Relaxed structures from a DFT study of the reaction Ge-S + NH3 → Ge-NH2 + H-S of one molecule with one Ge-S bond in amorphous GeS2

They can include metastable forms, forms that only their symmetry keeps from distorting, and reference structures, such as a clean host or a free molecule. Many lattices were held, and may come from another functional. Learned potentials proposed many of the starting structures, and made any amorphous part.

A cell of the film after the reaction (34 Ge, 3 H, 1 N and 68 S atoms), relaxed in r2SCAN+rVV10:
106
Lattice="14.9965 0.2922 0.1177 0.3114 13.8391 -0.1146 0.1406 -0.1104 13.7035" pbc="T T T"
S 12.631 10.306 0.201
Ge 11.645 5.21 0.434
S 1.686 9.974 0.395
S 8.328 1.789 0.787
S 3.136 3.542 0.849
S 5.962 5.227 0.971
Ge 1.514 1.965 1.073
S 9.522 5.352 1.065
Ge 12.208 12.25 1.154
S 2.424 13.662 1.183
Ge 10.135 0.683 1.471
Ge 14.809 5.091 1.669
Ge 9.228 3.406 2.072
S 4.941 8.684 2.08
S 10.281 12.471 2.265
S 14.051 12.719 2.332
Ge 4.663 4.069 2.396
S 12.741 5.555 2.361
S 14.914 2.963 2.49
Ge 5.923 6.754 2.625
S 6.155 12.083 2.643
S 1.37 5.923 2.706
S 10.975 2.253 2.818
S 8.361 9.07 2.829
S 14.133 9.037 2.89
S 5.147 2.01 3.052
Ge 6.35 9.952 3.256
S 7.866 7.265 3.668
S 8.041 4.133 3.787
Ge 14.06 11.063 3.827
S 4.611 5.592 4.026
Ge 0.255 7.276 4.033
Ge 6.825 2.41 4.431
S 8.032 0.551 4.546
Ge 6.708 12.883 4.666
S 0.85 11.421 4.836
S 12.159 11.299 4.952
S 1.987 8.002 5.225
S 12.071 7.525 5.322
S 6.037 9.9 5.485
S 13.835 6.587 5.633
S 4.829 13.612 5.622
S 7.587 11.208 5.835
S 1.504 1.147 6.223
Ge 1.025 9.715 6.239
S 6.089 3.282 6.345
Ge 12.279 9.542 6.31
S 9.655 3.048 6.504
S 13.051 2.506 6.584
S 2.596 4.462 6.635
S 10.326 9.992 7.296
Ge 7.762 2.567 7.602
S 9.378 6.358 7.603
S 14.155 9.551 7.578
S 2.519 10.513 7.645
Ge 14.749 1.54 7.708
Ge 5.245 0.087 7.826
Ge 2.401 2.543 7.77
Ge 11.255 2.344 7.873
S 4.551 7.369 8.026
S 14.482 13.254 8.023
S 7.461 0.41 8.05
Ge 3.02 5.751 8.426
S 10.615 0.314 8.492
Ge 9.785 8.305 8.635
S 4.205 1.751 8.875
S 1.329 7.171 8.947
Ge 2.96 8.674 8.87
S 5.551 12.012 8.882
S 0.663 2.494 9.182
Ge 9.392 5.036 9.399
S 7.655 3.648 9.535
S 11.396 3.941 9.531
Ge 12.783 13.56 9.47
S 7.822 8.722 9.583
S 11.552 8.064 9.955
Ge 14.947 11.252 10.011
S 3.305 4.414 10.092
S 12.614 11.523 10.296
S 9.071 12.038 10.366
Ge 6.879 12.548 10.618
S 13.069 1.445 10.787
S 3.425 9.709 10.782
H 6.72 1.101 10.887
Ge 8.332 10.128 11.249
S 3.344 12.898 11.201
H 3.669 0.248 11.41
N 6.203 0.381 11.395
Ge 11.002 2.369 11.548
S 9.074 5.78 11.468
S 14.997 9.007 11.637
Ge 10.511 7.454 11.808
S 6.451 10.94 12.118
Ge 2.201 8.561 12.255
S 14.961 12.639 12.326
H 6.489 0.43 12.375
Ge 2.385 4.734 12.398
S 0.978 1.758 12.644
Ge 1.898 13.476 12.735
S 3.351 6.838 12.857
S 9.479 9.135 12.857
S 12.477 3.318 13.09
S 12.225 7.022 13.097
S 15.104 5.466 13.249
Ge 14.876 10.571 13.267
S 12.051 13.847 13.479

A cell of the film with the gas or its products, at a minimum along the reaction's path (34 Ge, 3 H, 1 N and 68 S atoms), relaxed in r2SCAN+rVV10:
106
Lattice="13.929 0.1517 0.3745 0.147 13.489 0.2666 0.3714 0.2651 14.7419" pbc="T T T"
S 8.184 0.357 0.291
Ge 8.825 6.284 0.479
Ge 6.269 1.271 0.687
S 1.335 10.778 0.767
S 12.028 2.156 1.037
S 3.1 2.838 0.955
S 10.088 7.814 1.516
S 4.741 5.794 1.659
Ge 2.699 6.679 1.784
S 13.194 8.376 2.163
S 8.382 5.01 2.271
Ge 0.969 9.448 2.525
S 1.121 0.73 2.594
Ge 12.847 1.06 2.822
S 6.02 1.867 2.821
S 1.343 5.203 2.756
S 11.907 5.043 2.902
S 11.877 12.626 2.872
Ge 10.045 6.245 3.111
S 2.892 8.459 3.103
S 7.263 8.849 3.29
Ge 13.43 6.554 3.412
S 4.935 11.734 4.069
S 8.221 12.443 4.151
S 6.104 7.508 4.332
S 10.778 9.834 4.314
Ge 6.26 13.521 4.309
S 3.226 2.959 4.403
S 0.559 10.605 4.389
Ge 6.893 10.697 4.484
Ge 1.497 1.586 4.625
Ge 12.351 11.362 4.651
S 12.123 1.787 4.829
S 9.653 6.759 5.247
S 13.631 2.994 5.504
S 13.361 7.207 5.54
Ge 11.358 8.152 5.631
S 2.276 13.263 6.02
S 5.913 0.976 6.066
S 5.551 4.692 6.108
Ge 3.505 3.833 6.423
Ge 6.26 8.116 6.513
S 7.256 10.081 6.606
S 11.977 12.365 6.626
S 1.993 5.463 6.67
Ge 3.894 0.498 6.896
S 4.119 8.59 7.011
S 9.552 3.905 7.808
S 11.311 8.578 7.81
S 3.285 2.33 8.049
Ge 3.1 6.893 7.989
S 7.441 6.928 8.012
Ge 11.664 10.748 8.145
Ge 6.091 5.173 8.214
S 4.615 12.176 8.308
S 8.27 0.485 8.91
S 1.472 7.924 9.121
S 11.9 0.603 9.328
Ge 8.469 2.645 9.308
S 12.689 4.408 9.273
S 4.32 5.736 9.42
S 13.524 10.67 9.478
S 9.914 11.017 9.465
S 6.423 3.451 9.575
Ge 10.53 4.587 9.701
Ge 3.12 11.816 9.916
S 1.61 13.499 9.972
S 9.825 6.595 10.347
Ge 13.558 12.687 10.32
Ge 10.127 13.082 10.31
S 1.7 4.512 10.385
Ge 2.586 9.416 10.365
S 4.603 8.641 10.79
S 9.723 3.035 11.096
Ge 13.493 4.593 11.346
S 7.478 10.04 11.596
S 4.315 12.222 11.792
S 3.712 2.182 12.078
Ge 5.319 10.255 12.137
S 13.086 6.63 12.16
S 12.827 2.667 12.336
Ge 2.68 4.143 12.334
Ge 10.869 6.774 12.313
S 1.393 9.684 12.28
N 13.279 12.435 12.274
H 12.264 12.483 12.524
S 10.202 13.143 12.48
H 13.683 11.532 12.568
S 4.317 5.551 12.843
H 13.789 13.174 12.774
S 10.654 8.914 12.887
Ge 8.511 9.331 13.474
Ge 7.99 12.757 13.464
S 10.298 5.229 13.818
S 1.097 4.415 13.913
S 1.332 0.615 14.075
Ge 2.662 9.535 14.147
Ge 3.424 1.494 14.16
Ge 14 2.614 14.242
S 7.475 7.461 14.155
S 6.788 3.501 14.334
S 4.876 9.83 14.277
S 2.14 7.433 14.571
Ge 4.882 4.537 14.768
S 8.584 10.951 14.909
S 5.145 13.56 15.043

A cell of the film with the gas or its products, at a minimum along the reaction's path (34 Ge, 3 H, 1 N and 68 S atoms), relaxed in r2SCAN+rVV10:
106
Lattice="13.929 0.1517 0.3745 0.147 13.489 0.2666 0.3714 0.2651 14.7419" pbc="T T T"
Ge 6.376 1.321 0.576
Ge 8.828 6.27 0.574
S 1.262 10.716 0.746
S 3.197 2.773 0.872
S 12.135 2.049 1.042
S 4.719 5.753 1.565
S 10.076 7.818 1.597
Ge 2.661 6.611 1.662
S 13.179 8.319 2.216
S 8.361 5.028 2.377
Ge 0.998 9.373 2.501
S 1.265 0.746 2.579
S 6.122 1.868 2.716
S 1.33 5.136 2.68
Ge 12.984 1.016 2.855
S 11.858 5.006 2.977
S 2.935 8.369 2.98
S 12.023 12.569 3.023
Ge 10.034 6.262 3.21
S 7.062 8.716 3.174
Ge 13.43 6.487 3.442
S 4.825 11.767 3.877
S 8.136 12.301 3.864
Ge 6.247 13.475 4.15
Ge 6.732 10.626 4.272
S 3.38 3.003 4.415
S 6.085 7.329 4.354
S 0.741 10.487 4.399
S 10.882 9.891 4.534
Ge 1.64 1.635 4.602
Ge 12.559 11.324 4.812
S 12.297 1.754 4.868
S 9.659 6.816 5.338
S 13.771 3.038 5.469
S 13.403 7.122 5.582
Ge 11.43 8.129 5.755
S 6.013 0.88 5.936
S 2.35 13.306 6.016
S 5.693 4.659 6.257
S 7.126 10.123 6.407
Ge 3.613 3.847 6.465
Ge 6.171 8.146 6.464
S 2.039 5.448 6.589
Ge 4.008 0.478 6.854
S 4.039 8.668 6.941
S 12.549 12.239 6.85
Ge 2.975 7 7.915
S 11.516 8.533 7.937
S 9.393 3.802 7.988
S 3.466 2.302 8.065
S 7.345 7.126 8.09
Ge 11.603 10.741 8.239
Ge 6.044 5.347 8.347
S 4.691 12.14 8.256
S 9.456 11.308 8.496
S 1.352 8.106 9.011
S 7.614 0.653 9.274
S 12.603 4.324 9.334
S 11.541 0.54 9.385
S 4.153 5.842 9.381
Ge 8.241 2.753 9.585
Ge 10.468 4.484 9.834
Ge 9.673 13.059 9.831
Ge 3.198 11.854 9.889
S 1.54 13.345 9.914
S 6.395 3.893 9.991
S 12.822 10.665 10.135
Ge 2.53 9.502 10.334
S 1.647 4.535 10.355
S 9.77 6.506 10.446
H 2.019 0.651 10.548
S 4.492 8.597 10.797
Ge 12.147 12.495 11.235
S 9.639 2.978 11.287
Ge 13.459 4.558 11.391
S 7.421 9.906 11.605
S 4.421 12.218 11.745
S 10.005 12.277 11.922
S 3.736 2.167 11.973
Ge 5.266 10.181 12.132
S 13.06 6.605 12.186
S 1.342 9.87 12.235
S 12.892 2.57 12.281
Ge 2.668 4.119 12.27
Ge 10.846 6.721 12.391
H 14.114 12.64 12.602
N 13.131 12.892 12.715
S 4.306 5.529 12.773
S 10.61 8.866 12.942
Ge 8.456 9.244 13.481
H 12.754 12.392 13.523
Ge 7.888 12.643 13.56
S 1.122 4.297 13.887
S 10.324 5.205 13.94
S 1.46 0.507 14.017
Ge 3.496 1.452 14.061
Ge 2.575 9.508 14.079
Ge 14.06 2.465 14.188
S 6.863 3.535 14.214
S 7.458 7.394 14.227
S 4.797 9.799 14.269
S 2.058 7.391 14.469
Ge 4.922 4.511 14.669
S 8.654 0.633 14.871
S 8.509 10.876 14.949
S 5.302 13.565 14.918

A cell of the film after the reaction (34 Ge, 3 H, 1 N and 68 S atoms), relaxed in r2SCAN+rVV10:
106
Lattice="13.929 0.1517 0.3745 0.147 13.489 0.2666 0.3714 0.2651 14.7419" pbc="T T T"
Ge 6.369 1.317 0.585
Ge 8.833 6.269 0.577
S 1.266 10.722 0.727
S 3.19 2.772 0.875
S 12.131 2.058 1.046
S 4.718 5.754 1.558
S 10.083 7.818 1.596
Ge 2.662 6.618 1.653
S 13.181 8.335 2.209
S 8.369 5.03 2.383
Ge 1.006 9.387 2.488
S 1.259 0.743 2.573
S 6.124 1.866 2.725
S 1.332 5.15 2.68
Ge 12.979 1.021 2.856
S 11.869 5.016 2.982
S 2.943 8.381 2.963
S 12.019 12.575 3.031
Ge 10.043 6.266 3.214
S 7.109 8.724 3.193
Ge 13.435 6.506 3.439
S 4.856 11.76 3.883
S 8.163 12.315 3.916
Ge 6.263 13.477 4.168
S 6.083 7.353 4.343
Ge 6.764 10.629 4.295
S 3.371 3.005 4.4
S 0.757 10.5 4.385
S 10.89 9.902 4.544
Ge 1.639 1.631 4.593
Ge 12.574 11.33 4.814
S 12.294 1.756 4.87
S 9.668 6.819 5.343
S 13.774 3.035 5.471
S 13.412 7.142 5.578
Ge 11.436 8.136 5.761
S 6.007 0.897 5.946
S 2.361 13.297 5.996
S 5.669 4.667 6.241
Ge 3.594 3.848 6.449
S 7.128 10.112 6.434
Ge 6.167 8.137 6.466
S 2.019 5.445 6.585
Ge 4 0.482 6.855
S 4.032 8.659 6.929
S 12.595 12.223 6.864
Ge 2.964 6.994 7.906
S 11.519 8.532 7.944
S 3.426 2.307 8.048
S 9.384 3.801 7.99
S 7.337 7.104 8.087
Ge 11.616 10.741 8.243
Ge 6.026 5.332 8.336
S 4.693 12.155 8.265
S 9.473 11.322 8.476
S 1.346 8.103 9.004
S 7.62 0.641 9.276
S 12.592 4.315 9.334
S 11.544 0.552 9.407
S 4.142 5.841 9.376
Ge 8.232 2.745 9.583
Ge 10.459 4.485 9.836
Ge 9.683 13.058 9.833
Ge 3.191 11.854 9.888
S 1.538 13.351 9.921
S 6.356 3.847 9.956
S 12.828 10.67 10.142
S 1.642 4.521 10.35
Ge 2.527 9.498 10.324
S 9.767 6.509 10.448
H 2.032 0.664 10.538
S 4.493 8.597 10.78
Ge 12.148 12.498 11.245
S 9.618 2.988 11.292
Ge 13.455 4.552 11.388
S 7.423 9.897 11.603
S 4.414 12.209 11.748
S 10.006 12.254 11.918
S 3.735 2.161 11.977
Ge 5.267 10.173 12.123
S 13.06 6.602 12.177
S 1.34 9.864 12.225
S 12.881 2.571 12.286
Ge 2.663 4.113 12.267
Ge 10.847 6.72 12.391
H 14.114 12.661 12.605
N 13.127 12.889 12.73
S 4.301 5.524 12.768
S 10.611 8.864 12.948
Ge 8.456 9.242 13.484
H 12.767 12.364 13.529
Ge 7.888 12.643 13.567
S 1.12 4.297 13.884
S 10.33 5.205 13.943
S 1.452 0.509 14.017
Ge 3.49 1.448 14.065
Ge 2.575 9.508 14.066
Ge 14.054 2.467 14.189
S 6.856 3.528 14.218
S 7.46 7.393 14.234
S 4.798 9.783 14.258
S 2.053 7.392 14.463
Ge 4.915 4.507 14.668
S 8.647 0.625 14.888
S 5.293 13.562 14.927
S 8.51 10.875 14.95

A cell of the film after the gas was taken out (34 Ge and 68 S atoms), relaxed in r2SCAN+rVV10:
102
Lattice="13.929 0.1517 0.3745 0.147 13.489 0.2666 0.3714 0.2651 14.7419" pbc="T T T"
S 8.239 0.282 0.525
Ge 8.718 6.32 0.483
Ge 6.331 1.294 0.807
S 12.1 2.058 0.919
S 3.186 2.701 0.917
S 1.296 10.709 0.853
S 10.029 7.808 1.507
S 4.717 5.694 1.68
Ge 2.66 6.566 1.724
S 13.184 8.263 2.098
S 8.274 5.038 2.265
Ge 0.948 9.305 2.534
S 1.126 0.691 2.606
S 1.285 5.064 2.639
Ge 12.857 0.969 2.728
S 11.96 12.504 2.702
S 11.803 4.963 2.792
S 5.957 1.852 2.928
Ge 9.986 6.215 3.087
S 2.859 8.295 3.096
Ge 13.377 6.421 3.315
S 7.217 8.83 3.355
S 4.855 11.707 4.099
S 10.77 9.734 4.217
S 8.139 12.43 4.262
S 6.056 7.475 4.379
S 0.532 10.445 4.391
Ge 6.168 13.487 4.411
S 3.127 2.947 4.504
Ge 6.813 10.672 4.548
Ge 12.36 11.257 4.51
Ge 1.379 1.583 4.643
S 12.019 1.744 4.672
S 9.638 6.702 5.234
S 13.481 2.991 5.379
S 13.335 7.06 5.446
Ge 11.37 8.084 5.565
S 2.06 13.291 6.129
S 5.767 0.89 6.181
S 5.481 4.614 6.214
S 11.97 12.34 6.398
Ge 3.408 3.808 6.537
Ge 6.188 8.087 6.559
S 7.154 10.066 6.669
S 1.923 5.462 6.762
Ge 3.711 0.476 6.981
S 4.049 8.574 7.039
S 11.427 8.566 7.729
S 9.535 3.769 7.897
S 7.408 6.904 8.03
Ge 11.717 10.76 7.971
Ge 3.019 6.92 8.067
S 3.176 2.309 8.164
Ge 6.041 5.174 8.292
S 4.289 12.137 8.405
S 11.871 0.783 8.66
S 9.839 11.187 9.057
S 1.363 7.967 9.16
S 12.762 4.455 9.286
S 13.541 10.9 9.294
S 8.133 0.495 9.485
Ge 8.446 2.683 9.52
S 4.287 5.79 9.493
Ge 10.607 4.542 9.71
S 6.416 3.534 9.759
Ge 10.351 13.172 9.942
Ge 2.814 11.876 10.068
S 9.855 6.556 10.286
Ge 13.196 12.88 10.255
S 1.72 4.606 10.434
Ge 2.397 9.459 10.483
S 1.279 13.498 10.457
S 4.444 8.704 10.832
S 9.838 3.058 11.201
Ge 13.515 4.589 11.393
S 7.363 10.162 11.626
S 4.18 12.275 11.848
S 11.548 12.758 11.819
S 3.762 2.144 12.004
S 12.945 2.578 12.24
Ge 5.185 10.308 12.163
Ge 2.734 4.105 12.33
S 13.017 6.572 12.303
Ge 10.789 6.744 12.305
S 1.217 9.786 12.377
S 10.543 8.902 12.827
S 4.397 5.481 12.862
Ge 8.414 9.323 13.426
Ge 7.988 12.767 13.727
S 10.092 5.234 13.787
S 1.158 4.288 13.913
S 1.458 0.482 14.041
Ge 3.51 1.404 14.074
Ge 14.103 2.46 14.156
S 7.338 7.539 14.223
Ge 2.558 9.514 14.155
S 4.777 9.859 14.296
S 6.887 3.468 14.393
S 2.149 7.366 14.497
Ge 4.937 4.457 14.775
S 8.6 10.925 14.938
S 5.347 13.536 14.968

A cell of the film with the gas or its products, at a minimum along the reaction's path (34 Ge, 3 H, 1 N and 68 S atoms), relaxed in r2SCAN+rVV10:
106
Lattice="13.929 0.1517 0.3745 0.147 13.489 0.2666 0.3714 0.2651 14.7419" pbc="T T T"
S 8.191 0.37 0.362
Ge 8.815 6.262 0.454
Ge 6.265 1.282 0.734
S 1.411 10.813 0.878
S 12.013 2.16 0.982
S 3.091 2.838 0.998
S 10.071 7.788 1.499
S 4.739 5.798 1.727
Ge 2.703 6.7 1.857
S 13.197 8.394 2.15
S 8.366 4.976 2.234
S 1.067 0.734 2.615
Ge 0.942 9.457 2.59
Ge 12.797 1.077 2.784
S 1.314 5.213 2.764
S 11.835 12.64 2.79
S 5.982 1.876 2.866
S 11.9 5.041 2.87
Ge 10.02 6.213 3.086
S 2.841 8.45 3.228
S 7.232 8.87 3.321
Ge 13.402 6.568 3.4
S 4.904 11.738 4.13
S 10.719 9.804 4.194
S 8.187 12.467 4.209
S 6.058 7.539 4.36
S 0.444 10.629 4.436
Ge 6.219 13.534 4.36
S 3.134 2.979 4.453
Ge 6.871 10.711 4.531
Ge 1.406 1.599 4.649
Ge 12.239 11.377 4.579
S 12.023 1.821 4.766
S 9.61 6.735 5.211
S 13.528 3.006 5.485
S 13.297 7.221 5.528
Ge 11.29 8.165 5.57
S 5.845 1.01 6.105
S 5.463 4.715 6.104
S 2.19 13.289 6.066
Ge 3.428 3.842 6.476
Ge 6.248 8.114 6.548
S 11.646 12.395 6.492
S 7.248 10.078 6.648
S 1.946 5.492 6.779
Ge 3.825 0.515 6.926
S 4.117 8.584 7.096
S 9.617 3.934 7.736
S 11.164 8.644 7.732
S 7.458 6.887 7.991
Ge 11.683 10.784 8.027
S 3.215 2.331 8.1
Ge 3.112 6.887 8.091
Ge 6.089 5.147 8.194
S 4.536 12.153 8.277
S 8.393 0.46 8.823
S 13.799 10.808 8.892
Ge 8.536 2.638 9.205
S 12.013 0.664 9.299
S 12.743 4.451 9.253
S 1.515 7.907 9.282
S 6.453 3.351 9.452
S 4.376 5.716 9.477
Ge 10.577 4.614 9.642
S 10.25 11.026 9.711
Ge 3.154 11.801 9.981
Ge 13.599 12.602 10.13
S 9.869 6.614 10.317
Ge 10.243 13.186 10.317
S 1.585 13.41 10.251
S 1.736 4.507 10.405
Ge 2.652 9.413 10.48
S 4.664 8.629 10.895
S 9.758 3.05 11.013
Ge 13.522 4.584 11.342
S 7.546 10.079 11.62
H 12.61 10.916 11.762
S 4.445 12.26 11.774
N 12.973 11.87 11.886
S 3.746 2.185 12.117
S 13.105 6.606 12.196
Ge 5.393 10.284 12.185
S 12.854 2.652 12.296
Ge 10.889 6.745 12.301
H 12.19 12.432 12.3
Ge 2.7 4.138 12.363
S 1.478 9.789 12.381
H 13.768 11.819 12.536
S 10.241 13.364 12.49
S 4.32 5.557 12.897
S 10.7 8.876 12.917
Ge 8.56 9.346 13.491
Ge 8.053 12.796 13.497
S 10.261 5.199 13.778
S 1.103 4.393 13.923
S 1.351 0.601 14.084
S 7.481 7.491 14.146
Ge 3.425 1.495 14.197
Ge 14.011 2.587 14.21
Ge 2.736 9.586 14.242
S 4.949 9.917 14.34
S 6.782 3.514 14.387
S 2.208 7.48 14.622
Ge 4.872 4.545 14.826
S 8.702 10.978 14.911
S 5.16 13.568 15.071

A cell of the film with the gas or its products, at a minimum along the reaction's path (34 Ge, 3 H, 1 N and 68 S atoms), relaxed in r2SCAN+rVV10:
106
Lattice="13.929 0.1517 0.3745 0.147 13.489 0.2666 0.3714 0.2651 14.7419" pbc="T T T"
S 8.251 0.457 0.37
Ge 8.774 6.281 0.454
Ge 6.304 1.316 0.763
S 12.022 2.196 0.99
S 3.091 2.861 1.055
S 1.579 10.894 1.095
S 10.031 7.806 1.505
S 4.752 5.804 1.84
Ge 2.729 6.734 1.963
S 8.343 4.977 2.229
S 13.217 8.452 2.151
S 1.059 0.781 2.654
Ge 0.95 9.478 2.679
S 11.827 12.678 2.725
Ge 12.792 1.11 2.787
S 11.892 5.071 2.837
S 1.287 5.229 2.756
S 5.968 1.893 2.901
Ge 9.997 6.214 3.068
Ge 13.389 6.6 3.371
S 2.785 8.42 3.425
S 7.149 8.863 3.379
S 10.657 9.802 4.138
S 4.844 11.759 4.182
S 8.127 12.464 4.209
Ge 6.171 13.552 4.391
S 3.085 3.077 4.542
S 5.998 7.537 4.455
S 0.342 10.665 4.494
Ge 12.156 11.401 4.507
Ge 6.805 10.721 4.567
Ge 1.376 1.663 4.686
S 11.985 1.848 4.76
S 9.583 6.721 5.197
S 13.472 3.039 5.506
S 13.261 7.242 5.507
Ge 11.248 8.163 5.511
S 5.811 1.038 6.137
S 2.169 13.349 6.088
S 5.418 4.761 6.216
S 11.412 12.458 6.367
Ge 3.38 3.903 6.585
Ge 6.206 8.146 6.631
S 7.208 10.112 6.689
S 1.909 5.568 6.932
Ge 3.797 0.549 6.977
S 4.089 8.654 7.225
S 11.095 8.671 7.673
S 9.593 3.884 7.818
Ge 11.43 10.839 7.857
S 7.441 6.921 8.055
S 3.187 2.355 8.176
Ge 3.077 6.975 8.24
Ge 6.062 5.191 8.301
S 13.786 11.09 8.316
S 4.471 12.16 8.303
S 8.352 0.437 9.027
H 14.019 9.961 9.045
S 12.019 0.598 9.288
Ge 8.505 2.628 9.319
S 12.75 4.434 9.301
S 1.492 8.008 9.501
S 6.433 3.397 9.568
S 4.372 5.804 9.605
Ge 10.587 4.574 9.703
S 10.218 11.02 9.669
Ge 3.155 11.865 10.075
Ge 13.594 12.52 10.17
S 1.539 13.43 10.224
S 9.878 6.592 10.327
Ge 10.289 13.171 10.428
S 1.742 4.567 10.466
Ge 2.629 9.527 10.72
S 9.771 3.025 11.1
S 4.636 8.706 11.068
H 12.323 10.762 11.204
Ge 13.527 4.598 11.393
N 13.22 11.221 11.388
S 7.564 10.142 11.648
S 4.515 12.377 11.8
S 3.748 2.238 12.16
S 13.084 6.615 12.243
S 12.893 2.646 12.315
Ge 10.867 6.764 12.326
Ge 5.434 10.395 12.271
H 13.195 11.587 12.34
Ge 2.704 4.187 12.425
S 1.548 10.041 12.623
S 10.417 13.099 12.585
S 10.685 8.901 12.922
S 4.32 5.603 12.983
Ge 8.558 9.39 13.522
Ge 8.152 12.865 13.491
S 10.228 5.215 13.791
S 1.1 4.418 13.975
S 1.383 0.616 14.127
S 7.456 7.529 14.149
Ge 3.446 1.531 14.24
Ge 14.037 2.595 14.235
S 6.786 3.568 14.444
Ge 2.868 9.702 14.388
S 5.071 10.082 14.45
S 2.318 7.592 14.724
Ge 4.872 4.58 14.908
S 8.66 11.015 14.954
S 5.204 13.613 15.08

A cell of the film after the reaction (34 Ge, 3 H, 1 N and 68 S atoms), relaxed in r2SCAN+rVV10:
106
Lattice="13.929 0.1517 0.3745 0.147 13.489 0.2666 0.3714 0.2651 14.7419" pbc="T T T"
S 8.255 0.456 0.374
Ge 8.776 6.279 0.455
Ge 6.305 1.311 0.762
S 12.02 2.192 0.985
S 3.092 2.856 1.05
S 1.576 10.876 1.088
S 10.03 7.805 1.511
S 4.748 5.796 1.841
Ge 2.722 6.719 1.968
S 8.337 4.977 2.23
S 13.21 8.443 2.152
S 1.05 0.776 2.656
Ge 0.946 9.467 2.678
S 11.822 12.671 2.727
Ge 12.784 1.107 2.784
S 11.881 5.064 2.845
S 1.276 5.217 2.761
S 5.967 1.893 2.899
Ge 9.989 6.212 3.074
Ge 13.379 6.592 3.375
S 2.779 8.408 3.426
S 7.152 8.873 3.379
S 10.653 9.802 4.143
S 4.845 11.763 4.188
S 8.128 12.471 4.219
S 5.997 7.545 4.449
Ge 6.171 13.556 4.396
S 3.072 3.069 4.538
S 0.342 10.656 4.494
Ge 12.155 11.397 4.511
Ge 6.807 10.726 4.573
Ge 1.363 1.656 4.688
S 11.973 1.842 4.757
S 9.574 6.722 5.203
S 13.459 3.03 5.512
S 13.253 7.238 5.51
Ge 11.242 8.163 5.516
S 5.805 1.049 6.138
S 2.166 13.346 6.092
S 5.402 4.768 6.201
S 11.418 12.457 6.371
Ge 3.365 3.905 6.575
Ge 6.203 8.147 6.627
S 7.207 10.112 6.693
S 1.897 5.571 6.925
Ge 3.792 0.557 6.979
S 4.084 8.652 7.215
S 11.099 8.673 7.679
S 9.598 3.896 7.812
Ge 11.438 10.84 7.864
S 7.437 6.916 8.048
S 3.174 2.363 8.172
Ge 3.073 6.972 8.23
Ge 6.056 5.187 8.286
S 13.795 11.095 8.328
S 4.48 12.172 8.307
S 8.368 0.441 9.015
H 14.028 9.968 9.062
S 12.028 0.61 9.277
Ge 8.51 2.632 9.307
S 12.749 4.439 9.301
S 6.429 3.382 9.538
S 1.493 8.007 9.495
S 4.369 5.799 9.594
Ge 10.586 4.584 9.702
S 10.232 11.025 9.68
Ge 3.161 11.865 10.075
Ge 13.605 12.538 10.171
S 1.554 13.439 10.226
S 9.877 6.6 10.33
Ge 10.303 13.181 10.424
S 1.742 4.567 10.465
Ge 2.635 9.524 10.711
S 9.764 3.036 11.095
S 4.643 8.702 11.055
H 12.311 10.826 11.256
Ge 13.527 4.598 11.393
N 13.227 11.258 11.408
S 7.567 10.139 11.65
S 4.517 12.368 11.805
S 3.747 2.234 12.157
S 13.087 6.616 12.241
S 12.893 2.644 12.311
Ge 10.87 6.769 12.327
Ge 5.436 10.385 12.271
Ge 2.706 4.184 12.423
H 13.245 11.63 12.358
S 1.551 10.022 12.616
S 10.431 13.117 12.583
S 10.69 8.904 12.929
S 4.324 5.598 12.98
Ge 8.561 9.389 13.525
Ge 8.168 12.867 13.489
S 10.233 5.217 13.791
S 1.101 4.412 13.972
S 1.382 0.61 14.125
Ge 3.446 1.524 14.236
Ge 14.038 2.589 14.232
S 7.46 7.528 14.151
S 6.789 3.563 14.443
Ge 2.865 9.679 14.386
S 5.068 10.059 14.447
S 2.308 7.572 14.729
Ge 4.875 4.575 14.905
S 8.666 11.016 14.954
S 5.207 13.608 15.074
